First-principles data

- orthorhombic TiSi(210) on a tetragonal AgYTe2(001) substrate: r2SCAN+rVV10 (remark: this method failed a lab check: work of separation) interface separation energy 0.920 J/m2